Calculations on Ta2Fe3Pt (space group P63/mmc) with r2SCAN yield a Pt-site V<sub>zz</sub> of -1.76 ×10²¹ V/m² and an asymmetry parameter η of the Pt EFG tensor of 0.73.
Calculations on monoclinic Ti<sub>4</sub>IrIn (space group No. 12) with r2SCAN yield an Ir-site V<sub>zz</sub> of -16.7 ×10²¹ V/m², an asymmetry parameter η of the Ir EFG tensor of 0.38, an absolute value of the nuclear quadrupole coupling constant of iridium of 330 MHz and a highest nuclear quadrupole resonance frequency of iridium of 169 MHz.
Calculations on monoclinic La<sub>3</sub>IrSi<sub>3</sub> (space group No. 12) with r2SCAN yield an Ir-site V<sub>zz</sub> of 9.40 ×10²¹ V/m², an asymmetry parameter η of the Ir EFG tensor of 0.09, an absolute value of the nuclear quadrupole coupling constant of iridium of 185 MHz and a highest nuclear quadrupole resonance frequency of iridium of 92.8 MHz.
With r2SCAN, we obtain for orthorhombic Pb<sub>2</sub>HgNpO<sub>8</sub> (space group No. 65) a Hg-site V<sub>zz</sub> of -17.5 ×10²¹ V/m², an asymmetry parameter η of the Hg EFG tensor of 0.96, an absolute value of the nuclear quadrupole coupling constant of mercury of 164 MHz and a highest nuclear quadrupole resonance frequency of mercury of 93.9 MHz.